Calculated properties

With r²SCAN+rVV10, we obtain for HfCl4 adsorbed on a full inhibitor layer of 1,2-ethanedithiol (bound by ethanedithiol + OH* → C2H5S2* + H2O; 3.3 per nm²), less one molecule per cell, on amorphous HfO<sub>2</sub> film surface with an areal OH density of 6.7/nm² (1.19 nm² periodic slab model) (remark: not checked against measurements; one patch of a glass that a learned potential made) a molecular ΔE<sub>ads</sub> (negative for binding) of -1.29 eV.
With optB88-vdW//r²SCAN+rVV10, we obtain for tris(cyclopentadienyl)lanthanum adsorbed on a full inhibitor layer of aniline (bound by aniline → C6H6N* + ½ H2; 2.7 per nm²) on bare (110) face of tungsten (1.48 nm² periodic slab model) (remark: not checked against measurements) a molecular ΔE<sub>ads</sub> (negative for binding) of -1.34 eV.
With rev-vdW-DF2//r²SCAN+rVV10, we obtain for dicarbonyl(cyclopentadienyl)(ethyl)ruthenium adsorbed on a full inhibitor layer of bis(dimethylamino)dimethylsilane (bound by SiMe2(NMe2)2 → SiC4H12N* + C2H6N*; 1.1 per nm²), less one molecule per cell, on clean (100) surface of TiN (1.78 nm² periodic slab model) (remark: not checked against measurements) a molecular ΔE<sub>ads</sub> (negative for binding) of -0.81 eV.